Within transition-state theory on r²SCAN+rVV10, one NH3 molecule in amorphous SiO₂ (OH/Si = 1/6, modeled as Si₃₆O₇₅H₆) (diffusion bottleneck in a single cell, its center 2.04 Å from the closest atom of the guest-free glass, closest contact d(H–O) = 2.18 Å) (remark: not checked against measurements; the glass is a bond-switching model; one of the path's saddles is unconfirmed, so the barrier may be too low; a lower path may be missing; uncertain by an order of magnitude or more; a real film may be far more permeable) is found to have a log10 of the permeability in mol/(m s Pa) (that cell's, dilute gas, 200 °C) of -14.1 and a log10 of the permeability in mol/(m s Pa) (that cell's, dilute gas, 400 °C) of -14.1. interstitial hydrogen in amorphous indium gallium zinc oxide (In:Ga:Zn = 2:1:1) (sample #4, 171 atoms) was studied in DD-PBE0 + transition-state theory with r²SCAN prefactors (remark: a learned potential made the glass; the activation energy is too high, to judge by measurements), where its log10 of the diffusivity's Arrhenius prefactor in cm²/s (charge +1, 100 to 400 °C) equals -2.7. An N atom (in C8H24N4Ta; bonded to 2 C and Ta, and to Ru of the surface; N-C 1.46 to 1.47 Å, N-Ta 2.08 Å, N-surface Ru 2.25 Å) of reacted Ta(NMe2)5 (split into C8H24N4Ta (on Ru) and C2H6N (on Ru)) on adsorbate-free Ru(0001) (coverage 0.99 × 10¹⁴ cm⁻²) was studied in RPBE ΔSCF on r²SCAN+rVV10 geometries (remark: not checked against measurements; other products may be lower), where its core-level N 1s binding-energy shift (relative to N bonded to 2 C and Ta in gaseous Ta(NMe2)5, a mean over 5 such atoms, after adding the adsorbate-free surface's work function) equals 0.98 eV. An O atom (bonded to 1 In and 4 Zn at 1.99 to 2.31 Å) in amorphous In-Zn-O with In:Zn = 1:3 (pristine structure from quench run 7) was studied in LAK on r²SCAN geometries (remark: such values missed their lab check; a learned potential made the glass), where its quadrupole coupling C_Q of ¹⁷O equals 1.91 MHz. C diffusing interstitially in fcc Ni (path: the lowest for long-range travel) was studied in PBEsol (remark: the same calculation in RPBE missed its lab check), where its migration volume (positive if pressure raises the barrier) equals 2.6 Å³, its slope of the migration barrier with tensile biaxial strain in the (111) plane (minimum over orientations) equals -63 meV/%, its slope of the migration barrier with tensile biaxial strain in the (111) plane (maximum over orientations) equals -48 meV/% and its slope of the migration barrier with tensile strain under uniaxial stress along [100] equals -10 meV/%. Within r²SCAN+rVV10, one Ne atom in a-ZnSnO₃ (at one cell's bottleneck, in a ring of 4 Sn, 1 Zn and 5 O atoms, centred 1.63 Å from the nearest atom of the undisturbed glass, closest contact Ne to O 2.20 Å, at the transition state) (remark: a learned potential made the glass; the energy may include a settling of the glass) is found to have a Bader charge of Ne of -0.07 e, a largest displacement of an atom of the glass of 0.61 Å and a strain energy of the glass of 0.87 eV. Within TASK, oxygen vacancy with incorporated chlorine near the interface between amorphous HfO₂ and the amorphous SiO₂ beneath it (a-HfO₂ side of interface 1, d = 5.5 Å) (remark: one site in one model; the glass itself may hold the carrier; the same calculation in HSE06 missed its lab check) is found to have a transition level above valence band of amorphous HfO2 (+1/0) of 4.58 eV. Within r2SCAN, a Ga atom (bonded to 4 O; 3.92 Å from the defect) at two interstitial H from a split H2 (charge 0; as one H on metal and a hydroxyl; the metals nearest to either H are Zn at 1.7 Å, Zn at 1.7 Å, Zn at 2.3 Å, Ga at 2.4 Å and Ga at 2.6 Å) in amorphous InGaZnO4 of low density (5.53 g/cm³) (remark: not checked against measurements; a learned potential made the glass; with the core hole its sign may differ) is found to have an initial-state Ga 1s binding-energy shift (relative to its element's mean in the defect-free film) of -0.09 eV and an initial-state Ga 1s binding-energy shift (relative to the same atom without the defect) of 0.25 eV. CH3OH adsorbed on Ir(111) precovered with 7.8 CO per nm² (1.03 nm² cell) was studied in r²SCAN+rVV10//rev-vdW-DF2 (remark: the same calculation in rev-vdW-DF2 missed its lab check on clean surfaces; the layer rearranges into a higher form than its reference, and a lower one may exist), where its adsorption energy (negative if bound) equals -0.65 eV and its change in adsorption energy from the clean surface (positive if weaker) equals 0.25 eV. Within r²SCAN+rVV10, zinc blende GaN co-doped with 25% Zn and 25% Ge on the cation sites (0 GPa, Ga₂₄Zn₁₂Ge₁₂N₄₈ quasirandom supercell, single configuration) is found to have a volume per cation site of 22.72 Å³. hexagonal ZnO (P63mc) with As substituting for 2.78% of the Zn atoms (1.2×10²¹ cm⁻³) (periodic array of neutral dopants, undoped r2SCAN lattice, site symmetry m, no SOC) was studied in TASK on r²SCAN geometries (remark: the same calculation in HSE06 missed its lab check; another form is close in energy, and other methods may prefer it), where its optical effective mass along c (undoped host with as many electrons in rigid bands) equals 0.447 m_e and its optical effective mass perpendicular to c (undoped host with as many electrons in rigid bands) equals 0.467 m_e. A complex of H at an interstitial site and Zn at a substitutional site in diamond cubic Si (energetically preferred configuration in each charge state) was studied in HSE06 (remark: it may have changed its form), where its transition level above the valence band top at -2% biaxial strain in the (001) plane in the most favourable orientation (0/-1) equals 0.217 eV and its transition level above the valence band top at +2% biaxial strain in the (001) plane in the most favourable orientation (0/-1) equals 0.164 eV. Within RPBE on r²SCAN geometries, Bi diffusion via vacancies in MoN in #62 (substituting for Mo, with an Mo vacancy partner, cell setting b < c < a) (remark: not checked against measurements; the perfect host can distort, which makes this less sure; a structure wasn't relaxed in its final electronic state) is found to have a solute-vacancy binding energy (positive if they attract) of 1.24 eV. Within HSE06 on r²SCAN geometries, an O atom (neighbours Ga at 1.80 Å (which has 4 O), Ga at 1.85 Å (4 O), In at 2.28 Å (5 O); 3.38 Å from the defect) at an O vacancy (charge +2; the missing O was bonded to 1 In and 2 Ga; nearest metals Ga at 2.4 Å, In at 2.5 Å, Ga at 3.4 Å, In at 3.4 Å and Ga at 3.4 Å) in amorphous In-Ga-Zn oxide (In:Ga:Zn = 2:3:1) (remark: such values missed their lab check; a learned potential made the glass; includes a lasting rearrangement of the glass) is found to have a quadrupole coupling C_Q of ¹⁷O of 3.62 MHz and a field-gradient asymmetry η of 0.17. a freestanding (011)-oriented nonpolar Pbcn Hf₀.₅Zr₀.₅O₂ thin film with a thickness of 8 cation layers (indexing cell: 4.9 × 5.7 × 5.2 Å, cation order: alternating Hf/Zr planes, H₂O coverage: 3 per 38 Å² cell on each face) was studied in r²SCAN+rVV10 (remark: not checked against measurements; sensitive to the arrangement of H; the k-mesh can miss a band edge), where its electron affinity (from the bulk band edge, face with the higher vacuum level) equals 1.55 eV and its electron affinity (from the bulk band edge, face with the lower vacuum level) equals 1.30 eV. the gas-phase reaction CH2CCHCHCHCCH → CHCCHCHCHCCH + H was studied in ωB97M-V//PBE0-D3(BJ), where its reaction enthalpy at 298 K equals 343.8 kJ/mol. Within PBEsol ΔSCF on HSE06 geometries, a Ga atom (bonded to 3 O at 1.76 to 1.80 Å; 1.8 Å from the defect's centre; 2.7 Å into the amorphous InGaZn4O7 from the interface) at an O vacancy (charge +2; 2.0 Å into the amorphous InGaZn4O7 from the interface) in a stack of a-HfO₂/a-InGaZn₄O₇ stack (remark: atoms' shifts narrowly missed their lab check; one small model of the interface; includes a wider rearrangement of the stack; atoms move off their sites) is found to have a core-level Ga 2p binding-energy shift (relative to the same atom without the defect) of 0.80 eV, an initial-state part of the Ga 2p shift (relative to the same atom without the defect) of 0.89 eV and a final-state (screening) part of the Ga 2p shift (relative to the same atom without the defect) of -0.09 eV. Within PBEsol on r²SCAN geometries, P substituted at the Zr position in non-crystalline Cu₅₀Zr₅₀ (sample mean, one value per site) (remark: not checked against measurements; a learned potential made the glass; only 1 site gave a value) is found to have a substitution energy (against bulk P and bulk Zr) of -0.69 eV. crystalline AlSb (F-43m) containing 6.25 Te_Sb impurities per hundred Sb sites (1.1×10²¹ cm⁻³) (without spin-orbit coupling, r2SCAN+rVV10 cell size and shape kept as before doping, periodically spaced neutral dopants) was studied in LAK on r²SCAN geometries (remark: not checked against measurements; the sampled k-points may miss some valleys), where its Fermi level above the conduction band edge equals 0.240 eV. Within r²SCAN+rVV10, Mo_Si near the amorphous SiO₂/MoS₂ monolayer heterointerface (a-SiO₂ side, 3.1 Å from interface 2, site with 4 O nearest neighbors) (remark: one site in one model; one charge is only metastable; includes a wider rearrangement of the stack; the defect moves or rebonds away from this site; not converged with the cell's size; the same calculation in HSE06 missed its lab check) is found to have a transition level above valence band of monolayer MoS2 (0/-1) of 2.41 eV. Within r²SCAN+rVV10, Ce-doped antipolar orthorhombic Pbca Hf₀.₅Zr₀.₅O₂ with 6.25% of the cation sites occupied by Ce (on a (001) polar-phase template at +3% epitaxial strain, in its own energetically favored orientation, one Hf₁₅Zr₁₅Ce₂O₆₄ quasirandom configuration) (remark: not checked against measurements) is found to have a calculated band gap (counting any defect levels) of 2.38 eV. Within HSE06, Nb on Mg's site in MgZnSe2 in P-4m2 (an ordered alloy) (remark: less sure for a partly filled d or f shell; a charge may not be stable; the host's gap may be too narrow) is found to have a transition level above valence band (+3/+2) of 0.14 eV and a transition level below conduction band (+3/+2) of 2.80 eV. Within HSE06 ΔSCF, an O atom (bonded to 1 O at 1.44 Å, 1 Ga at 1.92 Å and 1 In at 2.34 Å; 3.2 Å from the defect's centre; 2.3 Å into the amorphous InGaZnO4 from the interface) at a Ga vacancy with added H (charge 0; 1.3 Å into the amorphous InGaZnO4 from the interface) in a stack of amorphous InGaZnO₄ capped with amorphous SiO₂ (model no. 2) (remark: atoms' shifts narrowly missed their lab check; one small model of the interface; includes a wider rearrangement of the stack; atoms move off their sites) is found to have a core-level O 1s binding-energy shift (relative to the same atom without the defect) of 1.09 eV. Within LDA, wurtzite AlN with 25% Mg and 12.5% Ta on the cation sublattice ((0001)-oriented film at -3% biaxial strain, single Al₃₀Mg₁₂Ta₆N₄₈ special quasirandom structure, lowest unconstrained polarization-switching path found for 48 formula units) (remark: not checked against measurements) is found to have a switching barrier of 74.9 meV per formula unit. the reaction Al(C2H5)(hfac)* → Al(hfac)* + C2H5* on Al/Cu-terminated η2-CuAl(001) (axes b < c < a) (hfac: hexafluoroacetylacetonate) was studied in harmonic transition-state theory on rev-vdW-DF2 (remark: this method missed its lab check on barriers), where its log10 of the forward rate constant in s⁻¹ (200 °C) equals -4.0, its log10 of the forward rate constant in s⁻¹ (300 °C) equals -1.1, its log10 of the forward rate constant in s⁻¹ (400 °C) equals 0.9 and its log10 of the backward rate constant in s⁻¹ (300 °C, per site at unit coverages) equals 3.3. Within r²SCAN on PBEsol geometries, randomly distributed substitutional Ta on Al sites in NiAl in #221 (defect concentration 6% on the Al sublattice, 2.8 per 100 sites overall, FM starting configuration) (remark: this functional tends to overestimate metals' moments) is found to have a density of states at the Fermi level of 0.38 states/(eV atom). Within rev-vdW-DF2, SiH₃CH₃* → SiH₂CH₃* + H* over Si-terminated NiSi₂(111) in the presence of 5.2 CH₂CHCH₂ per nm² (surface cell area 1.15 nm²) (remark: the layer has a lower arrangement that the search missed; the surface itself rearranges; the search may have missed a lower arrangement of the layer) is found to have a Si-H distance in the transition state (breaking bond) of 1.84 Å, a magnitude of the transition state's imaginary frequency (rigid slab) of 887 cm-1, a net Bader charge on the adsorbate in the transition state of -0.22 e and a zero-point correction to the forward barrier of -0.06 eV. B on the Bi site in BiSbTe₃ in #10 (ordered alloy, chemical potentials referenced to the elemental phases) was studied in rev-vdW-DF2 with HSE06 band edges (remark: an unsure finite-size correction; not checked against measurements), where its formation energy with Fermi level in mid gap equals 2.27 eV and its most stable charge with Fermi level in mid gap equals 0.00 e. Within binary-encounter-Bethe (BEB) theory on G0W0 levels//ωB97X-D3(BJ), gaseous SiH2Cl2 (name: dichlorosilane (DCS)) (remark: not checked against measurements) is found to have an electron-impact ionization rate coefficient (Maxwellian electrons, kT = 2 eV) of 1.5e-16 m³/s, an electron-impact ionization rate coefficient (Maxwellian electrons, kT = 3 eV) of 1.6e-15 m³/s, an electron-impact ionization rate coefficient (Maxwellian electrons, kT = 5 eV) of 1.3e-14 m³/s and an electron-impact ionization rate coefficient (Maxwellian electrons, kT = 10 eV) of 7.2e-14 m³/s. A complex of O on the N site and B on the Si site in beta-Si₃N₄ (N sublattice position coordinated by 3 Si atoms, mean separation 1.73 Å, total spin magnetization 0 μB (charge state 0), 1 μB (charge state -1)) was studied in DD-r²SCAN (remark: one charge is never the lowest (negative U); such values missed their lab check), where its vertical photoionization energy (electron release from charge -1) equals 2.43 eV and its vertical emission energy if radiative (hole capture at charge -1) equals 4.52 eV. Within r²SCAN with HSE06 band edges, Bi on the Ti site in tetragonal BaTiO₃ in #99 (chemical potentials referenced to the elemental phases) (remark: the perfect host is probably unstable at 0 K; not checked against measurements) is found to have a formation energy with Fermi level in mid gap of 7.74 eV and a most stable charge with Fermi level in mid gap of 1 e. W-doped InGaZnO₄ (R3m, 4% of In sites, 4.9×10²⁰ cm⁻³) (Ga and Zn on distinct layers, neutral supercell dopants, host r2SCAN lattice constants, 3m site symmetry, SOC neglected) was studied in TASK on r²SCAN geometries (remark: not checked against measurements; dopant states pin the Fermi level, so the carrier count is an estimate), where its magnetic moment per dopant equals 2.61 μB, its magnetic moment on W equals 2.10 μB and its magnetic moment on W's neighbors equals -0.12 μB.